Simulation summary

Formula, System, Method, Remark, Fluorine 1s ionisation energy referred to the adsorbate-free surface's vacuum level after calibration against a single measured line [eV]
bare (0001) surface of α-Al2O3, "F atom (bonded to Al of the surface; F-surface Al 1.64 Å) of reacted MoF6 (split into F4Mo (on Al and O) and 2 × F (on Al)), adsorption density 0.73 nm⁻²", HSE06 ΔSCF on r²SCAN+rVV10 geometries, "its lab check passed, but had no case like this; other products may be lower", 689.34
bare m-HfO2(-111) surface, "F atom (bonded to Hf of the surface; F-surface Hf 2.03 Å) of reacted NF3 (split into NO (with O from the slab, with no bond to the surface) and 3 × F (on Hf)), adsorption density 0.76 nm⁻²", r²SCAN ΔSCF on r²SCAN+rVV10 geometries, "its lab check passed, but had no case like this; other products may be lower", 689.16